DFT results

[HSE06] monoclinic HfO2, F_i-Nb_Hf associate, most stable geometry for each charge state (remark: the supercell may bias an open shell's anisotropy; not checked against measurements): (+1/0) charge transition level above the VBM at -1.5% hydrostatic volume change = 1.067 eV, (+1/0) charge transition level above the VBM at +1.5% hydrostatic volume change = 0.973 eV, thermodynamic transition level ε(+1/0) relative to the valence band maximum under -2% biaxial strain in the (001) plane = 0.971 eV, thermodynamic transition level ε(+1/0) relative to the valence band maximum under +2% biaxial strain in the (001) plane = 1.056 eV, Fermi level above E_V at which the stable charge state changes between +1 and 0, at -1% strain under uniaxial stress along [100] = 1.043 eV, Fermi level above E_V at which the stable charge state changes between +1 and 0, at +1% strain under uniaxial stress along [100] = 0.962 eV
[HSE06] alpha-Al2O3, Ag_i, most stable geometry for each charge state (remark: the same atoms are lower as another defect; the supercell may bias an open shell's anisotropy; not checked against measurements): (+2/+1) charge transition level above the VBM at -1.5% hydrostatic volume change = 1.884 eV, (+2/+1) charge transition level above the VBM at +1.5% hydrostatic volume change = 1.912 eV, thermodynamic transition level ε(+2/+1) relative to the valence band maximum under -2% biaxial strain in the (001) plane = 1.863 eV, thermodynamic transition level ε(+2/+1) relative to the valence band maximum under +2% biaxial strain in the (001) plane = 1.699 eV, thermodynamic transition level (+2/+1) relative to the valence band maximum, uniaxial stress along [100] giving -1% strain, energetically preferred orientation = 1.907 eV, thermodynamic transition level (+2/+1) relative to the valence band maximum, uniaxial stress along [100] giving +1% strain, energetically preferred orientation = 1.876 eV